Computed values

Task: estimate the M11 result for PbC₂O₄ in No. 15 (same cell size and shape as SnC₂O₄).
Answer: calculated minimum vertical band gap 9.846 eV

Q: What does PET-OMAD-S (machine-learned potential) give for Au₂ZnGeTe₄ in No. 82 (remark: without LO-TO splitting)?
A: The highest-frequency Γ mode without LO–TO splitting is 202 cm-1.

Q: What does MS2 give for Cs₃RbS₂ in No. 115?
A: The ΔHf is -1.14 eV per atom.

Q: What does WC give for Na₃TeF in No. 221 (ε_biax = -2.4% in the (001) plane, all other strains zero)?
A: The lowest zone-center optical phonon frequency (negative if imaginary) is 117.4 cm-1.